First-principles data

[HSE06] Sb3AlNAs3 (Cm) (remark: doubtful: it relaxed to a cell whose proportions differ from the given one's by over 8%): lowest optical phonon at the zone centre (negative if imaginary) = 29.46 cm⁻¹
[PET-MAD-S 1.6 (machine-learned potential)] Rb2LiAlF6 (P-3m1), under biaxial strain of -3% in the (11-20) plane, other dimensions fixed: energy relative to the unstrained cell = 7.803 meV/atom, mean in-plane stress, positive in tension = -3.105 GPa
[WC] Cr2Ru (Fd-3m) (remark: doubtful: it includes the strain energy of another functional's geometry): formation energy = 0.1 eV/atom
[r2SCAN] BaPdSiGe2 (I4mm), +3% biaxial strain in the (100) plane: density of states within about 0.2 eV of the Fermi level = 0.367 states/eV per atom, energy relative to the unstrained cell = 12.93 meV/atom, mean in-plane stress, positive in tension = 3.056 GPa
[SG4] Pb2Zn3S3Te2 (R3m): formation energy = -0.3 eV/atom
[PET-OMat-S (machine-learned potential)] HfRuGa5 (P4/mmm): elastic constant C44 = 57.17 GPa, Poisson's ratio (Hill average) = 0.314, longitudinal speed of sound in a polycrystal = 4.418 km/s, transverse speed of sound in a polycrystal = 2.301 km/s, elastic Debye temperature = 297.0 K
[PBEsol] LiCdGaTe3 (Cm): volume = 31 Å³/atom
[r2SCAN] Zn4STe3 (R3m): density = 5.347 g/cm³, mean distance to the nearest neighbour = 2.526 Å, lattice constant a = 4.207 Å, lattice constant c = 41.11 Å, mean distance from the Zn site to its 4 nearest neighbours = 2.577 Å
[r2SCAN] Cu2CdGeTe4 (I-42m), at 1 GPa: lowest optical phonon at the zone centre (negative if imaginary) = 42.11 cm⁻¹
[rVV10] Ta2W2O11 (R-3m): formation energy = -2.6 eV/atom
[r2SCAN] KRbIn2As2O (Cm) (remark: without LO-TO splitting): highest zone-center phonon = 583 cm-1
[HSE06] Hg4LaCd (P4/mmm), on the lattice of Mg4LaCd: density of states within about 0.2 eV of the Fermi level = 0.408 states/eV per atom